DFT results

- Pd$_{8}$Er$_{3}$Sb$_{4}$ [Fm$\bar{3}$m, No. 225]: r2SCAN states at Fermi level with spin-orbit coupling 0.54 per eV per atom
- BaAg3Al2 [Cmcm]: r2SCAN permittivity at 633 nm (ε1) -5.2, permittivity at 633 nm (ε2) 14
- Au$_{2}$Sb [C2/m, No. 12]: r2SCAN colour CIELAB (L*) 85, colour CIELAB (a*) 0.00, colour CIELAB (b*) 0.00, colour CIELAB (C*) 1
- NbTi$_{4}$C$_{4}$ [I4/m, No. 87]: r2SCAN interband ε2 (3 eV) 13, interband ε2 (5 eV) 11
- Ta4CoRh [P4/mcc]: r2SCAN mean Bader charge (Ta) 0.72 e, mean Bader charge (Co) -1.40 e, mean Bader charge (Rh) -1.48 e
- ScY$_{3}$ [Pmmn, No. 59]: r2SCAN magnetisation 0.25 T, spin polarisation at Fermi level -5 %
- Pt$_{8}$La$_{3}$Ge$_{3}$ [C2/m, No. 12]: r2SCAN reflectance (450 nm) 46 %, reflectance (550 nm) 48 %, reflectance (633 nm) 52 %, reflectance (650 nm) 52 %
- Bi$_{3}$Y$_{2}$La [P$\bar{3}$m1, No. 164]: r²SCAN+rVV10 theoretical band gap 0.00 eV
- AgY$_{5}$Te$_{4}$ [I4/m, No. 87]: r²SCAN+rVV10 interband ε2 (3 eV) 6.0, interband ε2 (5 eV) 8.2
- ReAg$_{2}$Br$_{6}$ [R$\bar{3}$, No. 148]: r²SCAN+rVV10 shifted to the HSE06 gap refractive index at 589 nm (across c) 2.56, refractive index at 589 nm (along c) 2.35
- MnRbP$_{2}$Se$_{7}$ [P1, No. 1]: r²SCAN+rVV10 band centre from the Fermi level (filled shells, Se 4p) -2.93 eV
- In$_{2}$Pd$_{2}$Mg$_{7}$ [Immm, No. 71]: r2SCAN width of hyperbolic range 0.00 eV, mean interband ε2 from 800 to 2500 nm 36
- NiMg$_{31}$O$_{32}$ [Pm$\bar{3}$m, No. 221]: r²SCAN+U site moments (Ni) 1.69 μB
- VMnB4 [I-4m2]: r2SCAN mean Bader charge (V) 1.31 e, mean Bader charge (Mn) 1.02 e, mean Bader charge (B) -0.58 e
- Sc6RhSe2 [P-62m]: r2SCAN states at the Fermi level 0.85 per eV per atom
- CuVO(SeO3)2 [P21/c]: r²SCAN+rVV10 shifted to the HSE06 gap refractive index at long wavelengths 2.01, electronic permittivity 4.03, refractive index at 589 nm 2.10, birefringence at long wavelengths 0.257, birefringence at 589 nm 0.382, Abbe number 8.1
- Ti3VMo4 [Immm]: r2SCAN permittivity at 633 nm (ε1) -5.0, permittivity at 633 nm (ε2) 27
- NbON [Fdd2, No. 43]: r²SCAN with spin–orbit coupling valence spin splitting 0.00 meV, conduction spin splitting 0.00 meV, conduction spin splitting coefficient α 0.06 eV Å
- Sr2Pt3ZnSn4 [P-4m2]: r2SCAN absorption of a small sphere in water (400 to 700 nm) 27 μm²/μm³, absorption of a small sphere in water (700 to 1350 nm) 6.5 μm²/μm³
- GaAgV$_{4}$C$_{2}$ [P$\bar{6}$m2, No. 187]: r2SCAN absorption of a small sphere in water (400 to 700 nm) 14 μm²/μm³, absorption of a small sphere in water (700 to 1350 nm) 4.9 μm²/μm³
- Zn$_{2}$Rh$_{5}$GeB$_{2}$ [P4/mbm, No. 127]: r2SCAN nearest neighbours (Rh–B) 2.14 Å, nearest neighbours (Rh–Ge) 2.53 Å, nearest neighbours (Zn–B) 2.63 Å
- MgCrN2 [Pna21]: r2SCAN site moments (Cr) 1.69 μB
- Ti$_{3}$HfBa$_{4}$O$_{12}$ [I4mm, No. 107]: r2SCAN mean electron mass 0.75 electron masses
- NiCu$_{2}$Rb$_{2}$F$_{6}$ [C2/m, No. 12]: r²SCAN+U energy above hull 179 meV/atom, density 4.54 g/cm³
- AgNa$_{3}$Ge [Cmcm, No. 63]: r2SCAN mean Bader basin volume (Na) 11.2 Å³, mean Bader basin volume (Ag) 39.2 Å³, mean Bader basin volume (Ge) 43.7 Å³
- TaKSBr$_{4}$ [C2, No. 5]: r²SCAN+rVV10 shifted to the HSE06 gap refractive index at 589 nm (at 30° from a) 2.22, refractive index at 589 nm (at 10° from c) 2.26, refractive index at 589 nm (along b) 2.41
- Ru$_{4}$VNb$_{5}$ [C2/m, No. 12]: r2SCAN electrons per atom (filled shells, Nb 4d) 4.1, band centre from the Fermi level (filled shells, Nb 4d) -2.97 eV, electrons per atom (filled shells, V 3d) 3.7, band centre from the Fermi level (filled shells, V 3d) -2.07 eV, electrons per atom (filled shells, Ru 4d) 7.2, band centre from the Fermi level (filled shells, Ru 4d) -3.31 eV
- NiCoTa$_{4}$ [P4/mcc, No. 124]: r2SCAN nearest neighbours (Co–Co) 2.45 Å, nearest neighbours (Ni–Ni) 2.45 Å, nearest neighbours (Ta–Co) 2.59 Å
- RuCuGa2 [Cmme]: r2SCAN energy of formation -0.28 eV per atom
- ScTlS$_{2}$ [R$\bar{3}$m, No. 166]: r²SCAN shifted to the HSE06 gap refractive index at 589 nm (across c) 2.87, refractive index at 589 nm (along c) 3.01
- Sb$_{2}$O$_{5}$ [C2/c, No. 15]: GW (G0W0 from r²SCAN) theoretical band gap 2.72 eV [experiment: Sb2O5 (phase not stated): band gap = 3.0 eV (anodic passive film on the metal)]
- Ru$_{6}$FeP$_{4}$ [P$\bar{6}$m2, No. 187]: r2SCAN field gradient Vzz (Fe) -4.14 ×10²¹ V/m², field gradient's asymmetry (Fe) 0.00